Calculated properties

crystal & symmetry & system & method & remark & result \\
\hline
Rb3NbSeTe3 & R3m, no. 160 & neutral Se_Te, 32-atom cell, from the pure elements & r²SCAN & - & defect formation energy -0.62 eV \\
ZrTiSnS6 & - & sheet & PBEsol & - & CBM depth below vacuum 5.91 eV \\
Cd2Zn2S3Te & R3m, no. 160 & (11-20) face, 10.1 Å film & N12-SX & - & ionization potential (IP) 5.62 eV \\
LuZnSn2 & P4/nmm, no. 129 & (100) face, 4.3 Å film & HSE06 & - & calculated band-gap energy 0.00 eV \\
TaSn2 & Fddd, no. 70 & (010) face, 7.3 Å film & r2SCAN+SOC & doubtful: it includes the strain energy of another functional's geometry & E_surf 1.30 J/m² \\
SmRh2 & Fd-3m, no. 227 & Cu_Rh, 25% Cu & PBEsol & - & unit-cell parameter a 7.442 Å; doped-site bond distance d_avg, averaged over the 6 nearest neighbours 2.581 Å; relative variation of the volume per atom -2.083 % \\
La3InSn3 & P-1, no. 2 & neutral V_La (7-fold site), 28-atom cell & r2SCAN+SOC & - & density of states N(E) averaged over approximately E_F ± 0.4 eV 0.615 states/eV per atom \\
Ba3Mg2Zn & P4/mmm & (101) surface, 11.7 Å film & HSEsol & - & calculated band-gap energy 0.00 eV \\